Computed values

- Mg2Zn2CdS2Te3 [Cm]: HSE (remark: doubtful: it includes the strain energy of another functional's geometry) mixing enthalpy with respect to Imm2 Mg2Cd3S2Te3 and Imm2 Mg2Zn3S2Te3 -0.668 meV/atom